First-principles data

When Sn₅GeSi₄ (Imm2) is calculated with LDA, the lattice parameter along the a axis is 4.230 Å, the unit-cell edge length b is 21.02 Å, the c lattice constant is 5.970 Å, the mass density is 4.871 g cm⁻³, the mean nearest-neighbour distance is 2.523 Å and the shortest Sn–neighbor distance in the first coordination shell is 2.570 Å. We ran r2SCAN on IrSbFe2O6 (Cmc21) and found that its maximum atom-resolved spin moment is 3.770 Bohr magnetons.